AlIrZrBe in P-43m by PET-OMat-S (machine-learned potential) => heat of formation -0.5 eV per atom
CdPb3Te4 in P-43m by LAK (remark: doubtful: it includes the strain energy of another functional's geometry) => heat of formation -0.4 eV per atom
Sc2CoGaGe in C2/m by LDA (remark: doubtful: it includes the strain energy of another functional's geometry) => heat of formation -0.7 eV per atom
BaAg2 in Cmmm by PBEsol => heat of formation -0.2 eV per atom
Nb6GeSb in Pm-3 by LDA => heat of formation -0.3 eV per atom
PbMg2F6 in P-31m by PET-MAD-S 1.6 (machine-learned potential) => heat of formation -3.4 eV per atom
C8H2F4O4 in C2/m by vdW-DF2 (remark: doubtful: it includes the strain energy of another functional's geometry) => heat of formation -0.9 eV per atom
NiPt2Ta in I4/mmm by rev-vdW-DF2 => heat of formation -0.7 eV per atom
CaCu2Zn3O6 in P31m by LDA (remark: doubtful: it includes the strain energy of another functional's geometry) => heat of formation -1.6 eV per atom
Al3Pt in P63/mmc by PBEsol => heat of formation -0.5 eV per atom
Ni8Bi2P in Immm by r2SCAN => heat of formation 0.0 eV per atom
Sn5Ag3 in Pmmm by PBEsol => heat of formation 0.0 eV per atom
Ga2Fe6N in P4/mmm by r2SCAN (remark: doubtful) => heat of formation -0.1 eV per atom
FeZr2Si2 in C2/m by LDA (remark: doubtful: it includes the strain energy of another functional's geometry) => heat of formation -0.9 eV per atom
Bi2SnHf6 in P-62m, ordered, space group P-62m, 42% unlike pairs by r2SCAN+SOC (remark: doubtful: it includes the strain energy of another functional's geometry) => heat of formation -0.2 eV per atom
Al6CuAgIr2 in P3m1 by r2SCAN => heat of formation -0.5 eV per atom
CrNa3H6 in C2/m by PBEsol => heat of formation -0.1 eV per atom
Ba2SrAl2As4 in C2/m by LDA (remark: doubtful: it includes the strain energy of another functional's geometry) => heat of formation -1.0 eV per atom
Zn2CdBa in R3m by r2SCAN+SOC => heat of formation -0.2 eV per atom
Hf2Mn3Co in R-3m by PET-OMat-S (machine-learned potential) => heat of formation -0.3 eV per atom
Li3SbSe4 in I4/mmm by LDA (remark: doubtful: it includes the strain energy of another functional's geometry) => heat of formation -0.7 eV per atom
Ba3SiSe in Imma by TM (remark: doubtful: it includes the strain energy of another functional's geometry) => heat of formation -0.9 eV per atom
Nd2Ni4AlSi3 in P-4m2 by PET-OMat-S (machine-learned potential) => heat of formation -0.8 eV per atom
HgPb3Te4 in P1 by PBEsol => heat of formation -0.3 eV per atom
Pd12V2TiTa in I4/mmm by r2SCAN-L (remark: doubtful: it includes the strain energy of another functional's geometry) => heat of formation -0.3 eV per atom
Zn2Rh4HfMg in I4mm by r2SCAN => heat of formation -0.7 eV per atom
CaZn2Ga in R-3m by optB86b-vdW => heat of formation -0.3 eV per atom
Pt2NiPdGe2 in P-4m2 by LDA (remark: doubtful: it includes the strain energy of another functional's geometry) => heat of formation -0.4 eV per atom
Cu3Ir4Fe2 in C2/m by HSE06 (remark: doubtful: it includes the strain energy of another functional's geometry) => heat of formation 0.0 eV per atom
CuV2 in Fmmm by MACE-MPA-0 (machine-learned potential) => heat of formation 0.0 eV per atom
NiPdHf2Si4 in Pm by optB88-vdW (remark: doubtful: it includes the strain energy of another functional's geometry) => heat of formation -0.3 eV per atom
Ni2TiHfSi2 in R3m by TM => heat of formation -0.8 eV per atom